{"compound": "Na3BaSrN", "space_group": "P3m1", "method": "DFT (r2SCAN)", "r2SCAN resistivity of a square wire of width 8 nm at 300 K [micro-ohm cm]": 19.8}
{"compound": "NbSiAs", "space_group": "P4/nmm", "method": "DFT (r2SCAN)", "r2SCAN resistivity of a square wire of width 8 nm at 300 K [micro-ohm cm]": 82.4}
{"compound": "Ca₂N", "space_group": "P3̄m1", "method": "DFT (r2SCAN)", "r2SCAN resistivity of a square wire of width 8 nm at 300 K [micro-ohm cm]": 25.5}
{"compound": "LiBaAuSbAs", "space_group": "P4/nmm", "method": "DFT (r2SCAN)", "r2SCAN resistivity of a square wire of width 8 nm at 300 K [micro-ohm cm]": 52.7}
{"compound": "BaAcPt₂Sb₂", "space_group": "P3̄m1", "method": "DFT (r2SCAN)", "r2SCAN resistivity of a square wire of width 8 nm at 300 K [micro-ohm cm]": 35.4}
{"compound": "Sc₂RhIr", "space_group": "Fm3̄m", "method": "DFT (r2SCAN)", "r2SCAN resistivity of a square wire of width 8 nm at 300 K [micro-ohm cm]": 25.8}
{"compound": "ZrSiSe", "space_group": "P4/nmm", "method": "DFT (r2SCAN)", "r2SCAN resistivity of a square wire of width 8 nm at 300 K [micro-ohm cm]": 95.9}
{"compound": "HfAg", "space_group": "P4/nmm", "method": "DFT (r2SCAN)", "r2SCAN resistivity of a square wire of width 8 nm at 300 K [micro-ohm cm]": 29.3}
{"compound": "TiNb2", "space_group": "P-3m1", "method": "DFT (r2SCAN)", "r2SCAN resistivity of a square wire of width 8 nm at 300 K [micro-ohm cm]": 45.9}
{"compound": "CaIrGeH", "space_group": "P4/nmm", "method": "DFT (r2SCAN)", "r2SCAN resistivity of a square wire of width 8 nm at 300 K [micro-ohm cm]": 45.9}
{"compound": "CsZn₂Sb₂", "space_group": "I4/mmm", "method": "DFT (r2SCAN)", "r2SCAN resistivity of a square wire of width 8 nm at 300 K [micro-ohm cm]": 35.7}
{"compound": "Ta₂TcOs", "space_group": "Fm3̄m", "method": "DFT (r2SCAN)", "r2SCAN resistivity of a square wire of width 8 nm at 300 K [micro-ohm cm]": 43.7}